SSe5SnZr2 (space group Cm, monoclinic); SCAN+rVV10 (remark: doubtful: the gap is so narrow that the bands may be inverted); directional harmonic mean hole mass ⟨1/mh*⟩⁻¹ 0.590 m_e
Ge3SrTe4 (space group Pm, monoclinic), with the lattice vectors of BaGe3Te4; PBEsol; calculated smallest valence-to-conduction band gap at the same k-point 0.591 eV
ordered Hf0.5Ti0.5As0.5Sb0.5 (space group P6_3mc, hexagonal); r2SCAN; E_form -0.7 eV/atom
O8SSeTe2 (space group Cm, monoclinic), uniaxial [010] strain of +1%; TASK; me* 0.56 m_e
Br6C2Zn (space group P2_1/c, monoclinic), at a pressure of 2 GPa; r²SCAN+D3(BJ); directional harmonic mean hole mass ⟨1/mh*⟩⁻¹ 1.049 m_e
Ga3Ir2Mg2 (space group C2/m, monoclinic), biaxially strained by -2.4% in the (001) plane; PBEsol; density of states within about 0.2 eV of the Fermi energy 0.341 states/eV per atom; average in-plane stress (tensile positive) -3.647 GPa
CaGaSn4 (space group Immm, orthorhombic); PET-OMat-S (machine-learned potential); average volume per atom 27 Å^3/atom
cadmium(II) sulfide (CdS) (space group R3m, rhombohedral), at a pressure of 4.5 GPa; PBEsol; me* 0.13 m_e [observed: CdS (P63mc) at ambient pressure: electron mass 0.2 m_e (at Γ)]
Zr3Pt2Se10 (space group C2/m); sX-LDA; calculated band-gap energy 0.6 eV
silver(II) sulphate (AgSO4) (space group I-4, tetragonal); MACE-MPA-0 (machine-learned potential) (remark: doubtful: it relaxed to a cell whose proportions differ from the given one's by over 8%); single-crystal elastic constant C44 11.81 GPa; Voigt-Reuss-Hill Poisson ratio ν_VRH 0.209; speed of sound (longitudinal, polycrystalline) 2.966 km s⁻¹; S-wave velocity of the polycrystalline material 1.798 km s⁻¹; Debye characteristic temperature from elastic data 236.0 K
CdHg2S3 (space group Cc, monoclinic); PBEsol; calculated band-gap energy 0.0 eV
La4Tl2O (space group I4/mmm); HSE06 (remark: without LO-TO splitting); highest-frequency Γ mode without LO–TO splitting 337 1/cm
Cd6S5Se (space group P31m, trigonal); PBEsol; me* 0.11 m_e
ordered Cd0.8Hg0.2S0.8Te0.2 (space group Imm2, orthorhombic); r2SCAN; softest optical mode frequency at q = 0 (negative if unstable) 26.82 1/cm
PbSnZnSe3 (space group I4mm); v2-sregTM (remark: doubtful: the average over energy may be far from the value at the Fermi level itself, and can even change the other way); density of states within about 0.2 eV of the Fermi energy 0.110 states/eV per atom
Ba2PbS3 (space group P-3m1, trigonal), P-3m1 chemical order, 17% hetero-pairs; CAM-B3LYP; calculated band-gap energy 4.5 eV
CaScAuSe3 (space group P21/m); PET-OMAD-S (machine-learned potential); average volume per atom 22 Å^3/atom
RhSn2 (space group I4/mcm, tetragonal), biaxially strained by +1% in the (001) plane; r2SCAN; density of states within about 0.2 eV of the Fermi energy 0.368 states/eV per atom; average in-plane stress (tensile positive) 2.170 GPa
HfCo6Ge6 (space group P6/mmm), +0.8% biaxial strain in the (10-10) plane; PET-MAD-S 1.6 (machine-learned potential); elastic strain energy 1.947 meV/atom; average in-plane stress (tensile positive) 2.995 GPa
TaRu2Al5 (space group I4/mmm), at 6 GPa; HSE06; single-crystal elastic constant C33 249.7 GPa; single-crystal elastic constant C44 109.2 GPa; Voigt-Reuss-Hill Poisson ratio ν_VRH 0.255; speed of sound (longitudinal, polycrystalline) 6.537 km s⁻¹; S-wave velocity of the polycrystalline material 3.749 km s⁻¹; Debye characteristic temperature from elastic data 511.0 K
Pb4MgS2Se3 (space group R-3m); r2SCAN; average volume per atom 27 Å^3/atom
Ge2H12B2N2 (space group P21/c); r²SCAN+rVV10; me* 0.71 m_e
HgMg2Te3 (space group Imm2, orthorhombic); PBEsol (remark: doubtful); average ε∞ 7.612; static refractive index n(0) averaged over directions 2.759
AsLaPt5 (space group P4/mmm, tetragonal); PBEsol; average volume per atom 18 Å^3/atom
AlPtRhRu (space group F-43m, cubic); SOGGA (remark: without LO-TO splitting); highest-frequency Γ mode without LO–TO splitting 276 1/cm
Pd2ZnZr (space group P6_3/mmc, hexagonal); PET-OMAD-S (machine-learned potential); average volume per atom 17 Å^3/atom
AgAlCd2Se4 (space group P1, triclinic), P1 chemical order, 58% hetero-pairs; TASK; calculated band-gap energy 1.4 eV
cobalt digermanide (CoGe2) (space group P4_2/mnm, tetragonal), biaxially strained by +1% in the (001) plane; HSEsol+SOC; density of states within about 0.2 eV of the Fermi energy 0.292 states/eV per atom; elastic strain energy 1.630 meV/atom; average in-plane stress (tensile positive) 1.967 GPa
In2Si2O7 (space group C2/m), -4.5% biaxial strain in the (010) plane; HSE06; distance from silicon to the furthest atom in its first coordination sphere 1.629 Å; out-of-plane strain normal to (010) 5.142 %
NNbO2Sr (space group P4mm, tetragonal); PBEsol; modulus of rigidity (Hill average) 61.74 GPa; Young's modulus (Voigt–Reuss–Hill average) 156.1 GPa; relative energy vs. the Ima2 polymorph 34.31 meV/atom; Voigt-Reuss-Hill Poisson ratio ν_VRH 0.264; speed of sound (longitudinal, polycrystalline) 5.892 km s⁻¹
CrCsO6S (space group P312, trigonal), 120° spin spiral; HSE06; calculated band-gap energy 2.2 eV
InTi3 (space group P4/mmm, tetragonal); HSE06; E_form -0.1 eV/atom